Calculated properties

| Formula | Symmetry | Case | Theory | Result |
|---|---|---|---|---|
| PtCoGeSi | Pm | -1.5% biaxial strain in the (100) plane | PET-OMAD-S (machine-learned potential) | elastic strain energy 4.831 meV atom⁻¹; average in-plane stress (σ$_{xx}$ + σ$_{yy}$)/2 (tensile > 0) -3.802 GPa |
| Ga2AlPAs2 | I-4m2 | +0.75% uniaxial strain along [100] | GFN1-xTB (tight binding) | elastic strain energy 0.338 meV atom⁻¹; applied uniaxial stress (σ > 0 for tension) 0.621 GPa |
| B$_{4}$N$_{3}$P | Cm, monoclinic | +1.5% (001) biaxial strain, out-of-plane dimension fixed | PET-OMat-S (machine-learned potential) | elastic strain energy 6.959 meV atom⁻¹; average in-plane stress (σ$_{xx}$ + σ$_{yy}$)/2 (tensile > 0) 9.631 GPa |
| GaAl2Sb2As | P3m1 | +1% biaxial strain in the (10-10) plane | PET-OMAD-S (machine-learned potential) | elastic strain energy 1.705 meV atom⁻¹; average in-plane stress (σ$_{xx}$ + σ$_{yy}$)/2 (tensile > 0) 1.028 GPa |
| PtSnTe$_{4}$ | - | two-dimensional crystal, biaxially strained in plane by +2.4% | RPBE | elastic strain energy 10.78 meV atom⁻¹; average in-plane stress σ$_{2D}$ (+ tensile, − compressive) 1.394 N/m |
| TaZrC$_{2}$ | R$\bar{3}$m, rhombohedral | -2% [0001] uniaxial strain | MACE-MPA-0 (machine-learned potential) | elastic strain energy 7.469 meV atom⁻¹; applied uniaxial stress (σ > 0 for tension) -9.864 GPa |
| litharge-type stannous oxide | - | +2% isotropic strain within the (001) plane | r2SCAN+rVV10 | elastic strain energy 7.810 meV atom⁻¹; average in-plane stress (σ$_{xx}$ + σ$_{yy}$)/2 (tensile > 0) 3.588 GPa |
| GeSe | - | sheet, +2% uniaxial strain in its plane, at right angles to a shortest lattice vector | PET-OMAD-S (machine-learned potential) | elastic strain energy 0.839 meV atom⁻¹; uniaxial stress as force per unit width (positive for tension) 0.345 N/m |
| SnPb$_{6}$S$_{7}$ | R$\bar{3}$, rhombohedral | -1% [11$\bar{2}$0] uniaxial strain | DFT (PBEsol) | elastic strain energy 0.245 meV atom⁻¹; applied uniaxial stress (σ > 0 for tension) -0.414 GPa |
| Li2ZrTeO6 | R3 | +0.8% biaxial strain in the (0001) plane | r2SCAN+D3(BJ)-ATM+SOC | elastic strain energy 0.977 meV atom⁻¹; average in-plane stress (σ$_{xx}$ + σ$_{yy}$)/2 (tensile > 0) 1.820 GPa |
| disodium oxide | Fm$\bar{3}$m, cubic | sheared by +4.5% between the [001] and [110] axes | r2SCAN+D3(BJ) | elastic strain energy 2.466 meV atom⁻¹; shear stress τ 1.422 GPa |
| Al$_{10}$CuPt$_{4}$ | I4/mmm, tetragonal | +1.2% [110] uniaxial strain | EAM (force field) | elastic strain energy 0.241 meV atom⁻¹; applied uniaxial stress (σ > 0 for tension) 0.336 GPa |
| Sn$_{2}$GeSiO$_{8}$ | Cmmm, orthorhombic | +1.2% [001] uniaxial strain | MACE-MPA-0 (machine-learned potential) | elastic strain energy 1.373 meV atom⁻¹; applied uniaxial stress (σ > 0 for tension) 3.447 GPa |
| cadmium telluride | - | sheared by +1.5% between the [110] and [001] axes | SevenNet-0 (machine-learned potential) | elastic strain energy 0.352 meV atom⁻¹; shear stress τ 0.206 GPa |
| HfCe$_{2}$O$_{6}$ | Immm, orthorhombic | +1% [100] uniaxial strain | PET-OMat-S (machine-learned potential) | elastic strain energy 0.626 meV atom⁻¹; applied uniaxial stress (σ > 0 for tension) 1.609 GPa |
| Al$_{10}$MoW | P312, trigonal | +0.5% [1$\bar{1}$00] uniaxial strain | EAM (force field) | elastic strain energy 0.085 meV atom⁻¹; applied uniaxial stress (σ > 0 for tension) 0.316 GPa |